DFT results

HSE06 predicts that Sr2HgSn (space group Fm-3m) has an enthalpy of formation of -0.69 eV per atom.
PBE predicts that ScCuAl (space group Cmcm, orthorhombic) has an enthalpy of formation of -0.44 eV per atom.
r2SCAN gives Li2Mg5Ni3O10 (space group P-1, triclinic) an enthalpy of formation of -2.21 eV per atom.
PBE gives Co2Ni6Al5Si3 (space group R3) an enthalpy of formation of -0.62 eV per atom.
r2SCAN predicts that MgScS2 (space group P-3m1, trigonal) has an enthalpy of formation of -1.80 eV per atom.
PBE gives tungsten disulphide (WS2) (space group C2/m, monoclinic) an enthalpy of formation of -0.66 eV per atom. Experiment gives WS2 (P63/mmc) a formation enthalpy of -259.41 kJ/mol (298 K).
r²SCAN+U gives BaMnO2Cl (space group Cmcm, orthorhombic) an enthalpy of formation of -2.56 eV per atom.
r²SCAN+rVV10 predicts that barium hexafluorohafnate (BaHfF6) (space group Pmma, orthorhombic) has an enthalpy of formation of -4.12 eV per atom.
r²SCAN+rVV10 gives TlHg2SbTe4 (space group R-3m, rhombohedral) an enthalpy of formation of -0.17 eV per atom.
HSE06 gives CuGa2AlO5 (space group P-6m2, hexagonal) an enthalpy of formation of -2.02 eV per atom.
r²SCAN+rVV10 predicts that RbLiO (space group Pnma, orthorhombic) has an enthalpy of formation of -1.56 eV per atom.
r²SCAN+U predicts that RbV2O5 (space group Cc, monoclinic) has an enthalpy of formation of -2.42 eV per atom.